gaseous iBu⁻, singlet, anion of: isobutyl radical; ωB97X-D3(BJ); net Hirshfeld charge on the CH2 fragment: -0.63 e; net Hirshfeld charge on the CH fragment: -0.15 e; Hirshfeld charge on each CH3 group: -0.11 e